DFT results

At the phonons alone in PBEsol, at 300 K level, ScZrP2 (space group R-3m) shows a mean free path of electrons at 300 K of 7.3 nm.

According to r2SCAN, averaged at 300 K, 2H-AlAgO2 has a mean hole mass of 2.606 mₑ.

In the lab, LiF (Fm-3m) shows a cohesive energy of 849 kJ/mol, or 4.4 eV per atom (enthalpy of atomization). In the lab, LiF (rock-salt, Fm-3m) shows a density of 2.6 g/cm³. At the DFT-r2SCAN level, LiF (space group R3m) shows a density of 2.19 g/cm³, an energy above competing phases of 35 meV/atom and a cohesive energy of 4.36 eV/atom.

According to r2SCAN+rVV10, wurtzite ZnO (space group P63mc) has a largest coupling of a longitudinal thickness vibration of 8.8 %, a largest longitudinal piezoelectric strain coefficient of 12.9 pC/N, a largest longitudinal piezoelectric stress coefficient of 1.34 C/m², a largest transverse coefficient e31,f of a clamped film of 1.40 C/m², a largest longitudinal piezoelectric voltage coefficient of 117.7 mV m/N and a largest harvesting figure e31,f²/ε of 21.3 GPa.

At the DFT-r2SCAN level, HgKCl (space group Cmcm) (wavelength: 633, thickness: 10) shows a least plasma energy over polarisations of 0.00 eV, a width of the clear window above the lowest plasmon of 0.19 eV, a reflectance at 633 nm of 28 %, a plasmonic quality −ε1/ε2 at 633 nm of 0.00, a lightness L* of 64 and a redness a* of -5.

According to r2SCAN+rVV10, harmonic, ThSe (space group P4/nmm) (at: M) has a lowest optical phonon at Γ (negative if imaginary) by r2SCAN of 50 cm⁻¹, a highest phonon at Γ without the LO shift by r2SCAN of 189 cm⁻¹, a lowest phonon among the waves that double the cell (negative if imaginary) by r2SCAN of 35 cm⁻¹, a most imaginary phonon (negative, or 0 if there is none) by r2SCAN of 0 cm⁻¹, a top of the phonon spectrum by r2SCAN of 192 cm⁻¹ and a mean phonon frequency by r2SCAN of 128 cm⁻¹.

At the r2SCAN+rVV10 level, MgGa2I4 (space group C2/m) shows a formation energy of -0.67 eV per atom.

At the r2SCAN+rVV10 level, CuScSb2 (space group P4/nmm) shows a volume of 20.7 Å³ per atom.